First-principles data

Crystal	Space group	System	Functional	Remark	Result	measured
HfSnS4	P2/m	-	HSE06	-	calculated smallest direct gap 1.363 eV	-
gallium indium oxide (GaIn3O6)	R3, rhombohedral	-	GW (G0W0 from PBE)	-	calculated smallest direct gap 2.696 eV	-
CoNi3Si4	Pm	+4.5% biaxial strain in the (010) plane	PBEsol	-	volume 11.9 Å³ per atom	-
Al6P5As	Pmm2, orthorhombic	-	PBE	-	volume 21.3 Å³ per atom	-
cadmium manganese zinc sulfide (CdMn2ZnS4)	Pm, monoclinic	-	MACE-MPA-0 (machine-learned potential)	not the ground state	bulk modulus 50 GPa	-
magnesium zinc oxide (MgZnO2)	Pmn2_1, orthorhombic	+1% biaxial (001) strain at constant perpendicular cell length	PBEsol	without LO-TO splitting	highest zone-center phonon 570 cm⁻¹	-
tungsten molybdenum selenide (W3MoSe8)	Imm2, orthorhombic	(010) in-plane biaxial strain of -3%	PBE+D3(BJ)	-	longest distance from Mo to its first shell of neighbours 2.515 Å; strain normal to the (010) plane 1.223 %	-
MgZnGe2O6	R3, rhombohedral	[0001] axis strained uniaxially by +1.6%	PBEsol	-	energy relative to the unstrained cell 1.679 meV/atom; uniaxial stress, positive in tension 3.719 GPa	-
In3GaSe3S	P3m1	-	LDA	-	electron effective mass 0.07 electron masses	-
MnGeTe2	Pmmm, orthorhombic	-	LDA	-	largest spin moment on one atom 3.999 μB	-
Na4SnS4 (sodium tetrathiostannate)	P-42_1c, tetragonal	-	HSE06@PBE	-	calculated band gap 3.04 eV	Na4SnS4 (tetragonal, second modification): band gap 3.25 eV
TaAs (tantalum arsenide)	I4_1md, tetragonal	-	PBE	-	shear modulus (Hill average) 94.27 GPa; Young's modulus (Hill average) 240.0 GPa; elastic constant C11 287.4 GPa; elastic constant C12 152.6 GPa; elastic constant C13 120.4 GPa; elastic constant C33 239.3 GPa	-
Au4Ga4SSe7	P3m1, trigonal	-	LDA	-	calculated band gap 0.00 eV	-
calcium tin chloride (CaSnCl4)	P4/nmm, tetragonal	at a pressure of 4 GPa	rev-vdW-DF2	-	change in volume -12.21 %	-
L10 NiFe	P4/mmm, tetragonal	-	SevenNet-l3i5 (machine-learned potential)	-	lowest optical phonon at the zone centre (negative if imaginary) 186.6 cm⁻¹	-
AsScSeTe2	R3m, rhombohedral	-	PET-OMAD-S+D3(BJ) (machine-learned potential)	-	lowest optical phonon at the zone centre (negative if imaginary) 53.73 cm⁻¹	-
vacancy-ordered double perovskite cesium hexachlorotitanate	-	at a pressure of 1.5 GPa	TASK	-	electron effective mass 3.01 electron masses	-
barium titanium hafnium oxide (BaTi2HfO6)	P4/mmm, tetragonal	-	optB88-vdW	doubtful: it includes the strain energy of another functional's geometry	formation energy -3.21 eV per atom	-
Mn3Fe3SnGe	P-6m2	at 2.5 GPa	PBEsol	-	change in volume -1.364 %	-
Ge3Si3N8	C2	+1.5% biaxial strain in the (001) plane	MACE-MPA-0 (machine-learned potential)	-	energy relative to the unstrained cell 6.494 meV/atom; mean in-plane stress, positive in tension 6.307 GPa	-
cesium potassium chloride (CsK3Cl4)	R-3m, rhombohedral	-2.4% [11-20] uniaxial strain, lateral dimensions fixed	SevenNet-l3i5+D3(BJ) (machine-learned potential)	-	energy relative to the unstrained cell 1.716 meV/atom; uniaxial stress, positive in tension -0.709 GPa	-
HfO2 (hafnium oxide)	Pca2_1, orthorhombic	(001) in-plane biaxial strain of +2.4%	PBEsol	-	hole mass (harmonic mean over directions) 1.892 m_e; mean in-plane stress, positive in tension 10.22 GPa	-
BaCaSb4O12	P-31m	+0.8% biaxial strain in the (0001) plane	PBEsol	-	strain normal to the (0001) plane -0.805 %	-
TaSiC2	P3m1, trigonal	(0001) in-plane biaxial strain of +1.5%	PBE	-	strain normal to the (0001) plane -0.860 %	-
soda niter (sodium nitrate)	-	-	r2SCAN	doubtful	lattice constant c 16.24 Å	a = 5.07, c = 16.82 Å (calcite type, 298 K)
gallium indium nitride (Ga2InN3)	R3, rhombohedral	[0001] axis strained uniaxially by +0.8%	GFN1-xTB (tight binding)	-	energy relative to the unstrained cell 0.422 meV/atom; uniaxial stress, positive in tension 1.178 GPa	-
KNaTa2O6	P4/mmm	-	PBEsol	-	formation energy -2.69 eV per atom	-
CuIn	R-3m	-	WC	-	volume 17.5 Å³ per atom	-
α-cadmium sulfate	Pmn2_1, orthorhombic	(100) in-plane biaxial strain of +2%	PBE	doubtful	hole mass (harmonic mean over directions) 9.033 m_e	-
PbSe	-	sheet	optB88-vdW	without LO-TO splitting	highest zone-center phonon 163 cm⁻¹	-
Sn3S4Se2	-	2D sheet	HSE06@PBE	doubtful	electron affinity 4.82 eV	-
MgZn3Sn2Si2N8	C2, monoclinic	[100] axis strained uniaxially by -1.2%	PET-OMAD-S+D3(BJ) (machine-learned potential)	-	volume 11.6 Å³ per atom	-